{"compound": "Pd6Si", "space_group": "Cmcm, no. 63", "method": "r²SCAN", "permittivity at 633 nm (ε1)": -7.8, "permittivity at 633 nm (ε2)": 21}
{"compound": "Sr3Ni4Zn2", "space_group": "C2/m, no. 12", "method": "r²SCAN", "permittivity at 633 nm (ε1)": -3.9, "permittivity at 633 nm (ε2)": 14}